First-principles data

- amorphous Si3N4 with 4.3×10¹⁴ cm⁻² NH2 and 4.3×10¹⁴ cm⁻² NH, H2 adsorbed on a full inhibitor layer of butanoic acid (bound by nPrCOOH + NH2* → C4H7O2* + NH3; 4.3 per nm²), supercell area of 1.16 nm²: rev-vdW-DF2//r2SCAN+rVV10 (remark: r2SCAN+rVV10 missed its lab check on layers' densities and losses; one patch of a glass that a learned potential made; the slab has a lower form) molecular adsorption energy (negative if bound) -0.11 eV
- a-SiO2 (4.1 OH/nm²), benzenethiol adsorbed, supercell area of 1.45 nm²: ωB97M-V//r2SCAN+rVV10 (remark: not checked against measurements; one patch of a glass that a learned potential made; the slab has a lower form) molecular adsorption energy (negative if bound) -0.98 eV
- bare Mo(110), bis(tert-butylimido)bis(dimethylamido)molybdenum adsorbed on a full inhibitor layer of acetic acid (bound by AcOH → C2H3O* + O* + ½ H2; 3.9 per nm²), less one molecule per cell,, 1.54 nm² cell: r2SCAN+rVV10 (remark: not checked against measurements) molecular adsorption energy (negative if bound) -1.29 eV
- clean W(110), WCl5 adsorbed on a full inhibitor layer of acetylacetone (enol) (bound by Hacac → C5H7O2* + ½ H2; 2.7 per nm²), less one molecule per cell,, supercell area of 1.48 nm²: rev-vdW-DF2//r2SCAN+rVV10 (remark: not checked against measurements) molecular adsorption energy (negative if bound) -5.63 eV
- hydrogen-terminated silicon (110) surface with one H atom on each topmost Si, SiCl4 adsorbed, supercell area of 1.25 nm²: rev-vdW-DF2//r2SCAN+rVV10 (remark: not checked against measurements) molecular adsorption energy (negative if bound) -0.30 eV
- Cu2O(100) with a bridging OH density of 5.6 nm⁻², as a model of the native oxide on Cu, WCl5 adsorbed, supercell area of 1.43 nm²: r2SCAN+rVV10 (remark: not checked against measurements; a lower, reacted state exists; an electron probably moves on adsorption; includes a rearrangement of the surface) molecular adsorption energy (negative if bound) -2.32 eV
- clean Ru(0001), bis(ethylcyclopentadienyl)ruthenium adsorbed on a full inhibitor layer of hexafluoroacetylacetone (enol) (bound by Hhfac → C5HO2F6* + ½ H2; 2.5 per nm²), supercell area of 1.57 nm²: r2SCAN+rVV10 (remark: not checked against measurements) molecular adsorption energy (negative if bound) -0.74 eV
- a-Al2O3 (7.2 OH/nm²), dicarbonyl(methylcyclopentadienyl)(nitrosyl)molybdenum adsorbed on a full inhibitor layer of acetylacetone (enol) (bound by Hacac + OH* → C5H7O2* + H2O; 3.6 per nm²), less one molecule per cell,, supercell area of 1.11 nm²: r2SCAN+rVV10 (remark: not checked against measurements; one patch of a glass that a learned potential made; the slab has a lower form) molecular adsorption energy (negative if bound) -0.67 eV